PBE0-D3(BJ) run on gaseous SnH3(OiPr) finished: shortest Sn–H bond distance between the central atom and a ligand = 1.701 angstrom, longest Sn–H coordination distance at the Sn center = 1.712 angstrom, interatomic distance between the central tin atom and the oxygen atom of the ligand = 1.970 angstrom, q(Sn) of the central atom, IAO = 0.93 e, q(Sn) of the central atom from Bader analysis = 1.67 e
ωB97X-D3(BJ) run on gaseous SnH3(NHMe), name: trihydrido(methylamido)tin finished: shortest distance from the central tin atom to a ligand hydrogen atom = 1.701 angstrom, largest Sn–H separation between centre and ligand = 1.712 angstrom, Sn-N internuclear distance = 2.021 angstrom, smallest H–Sn–H bond angle = 109 °, ∠(H–Sn–H)_max = 112 °, H-Sn-N bond angle (min.) = 106 °
ωB97X-D3(BJ) run on gaseous SnH(vinyl)⁺, doublet, rearranged, cation of: hydrido(vinyl)tin finished: smallest Sn–H separation = 2.914 angstrom, smallest Sn–C separation = 2.465 angstrom
PBE0-D3(BJ) run on gaseous SnH3(NMe2) finished: shortest Sn–H bond distance between the central atom and a ligand = 1.707 angstrom, longest Sn–H coordination distance at the Sn center = 1.721 angstrom, interatomic distance between the central tin atom and the nitrogen atom of the ligand = 2.032 angstrom, q(Sn) of the central atom, IAO = 0.82 e, q(Sn) of the central atom from Bader analysis = 1.59 e
PBE0-D3(BJ) run on gaseous SnH3(NH2) finished: shortest Sn–H bond distance between the central atom and a ligand = 1.706 angstrom, longest Sn–H coordination distance at the Sn center = 1.718 angstrom, interatomic distance between the central tin atom and the nitrogen atom of the ligand = 2.036 angstrom, q(Sn) of the central atom, IAO = 0.85 e, q(Sn) of the central atom from Bader analysis = 1.59 e
ωB97X-D3(BJ) run on gaseous SnH2(NH2)2⁻, doublet, anion of: diamidodihydridotin (remark: the ion is at best metastable) finished: shortest distance from the central tin atom to a ligand hydrogen atom = 1.769 angstrom, largest Sn–H separation between centre and ligand = 1.852 angstrom, shortest distance from the central tin atom to a ligand nitrogen atom = 2.097 angstrom, largest Sn–N separation between centre and ligand = 2.199 angstrom, H-Sn-H bond angle = 98 °, H-Sn-N bond angle (min.) = 90 °
ωB97X-D3(BJ) run on gaseous SnH3(tBu)⁻, doublet, anion of: (tert-butyl)trihydridotin (remark: the ion is at best metastable) finished: shortest distance from the central tin atom to a ligand hydrogen atom = 1.769 angstrom, largest Sn–H separation between centre and ligand = 1.856 angstrom, distance between the central Sn atom and a coordinating C atom = 2.373 angstrom, C-Sn-H bond angle (min.) = 92 °, maximum C-Sn-H angle = 171 °, smallest H–Sn–H bond angle = 94 °
ωB97X-D3(BJ) run on gaseous SnH2(OMe)2⁻, doublet, anion of: dihydridodimethoxotin finished: shortest distance from the central tin atom to a ligand hydrogen atom = 1.733 angstrom, largest Sn–H separation between centre and ligand = 1.757 angstrom, distance between the central Sn atom and a coordinating O atom = 2.129 angstrom, H-Sn-H bond angle = 111 °, H-Sn-O bond angle (min.) = 91 °, maximum H-Sn-O angle = 93 °
PBE0-D3(BJ) run on gaseous SnH2(thf), thf: tetrahydrofuran finished: shortest Sn–H bond distance between the central atom and a ligand = 1.777 angstrom, longest Sn–H coordination distance at the Sn center = 1.787 angstrom, interatomic distance between the central tin atom and the oxygen atom of the ligand = 2.344 angstrom, q(Sn) of the central atom, IAO = 0.21 e, q(Sn) of the central atom from Bader analysis = 0.84 e
ωB97X-D3(BJ) run on gaseous SnH2(NH3)⁻, doublet, in loosely held pieces, anion of: amminedihydridotin finished: smallest Sn–H separation = 1.800 angstrom, Sn-N internuclear distance = 3.946 angstrom
ωB97X-D3(BJ) run on gaseous SnH(SiH3)⁺, doublet, rearranged, cation of: hydrido(silyl)tin finished: smallest Sn–H separation = 2.244 angstrom, Sn-Si internuclear distance = 2.915 angstrom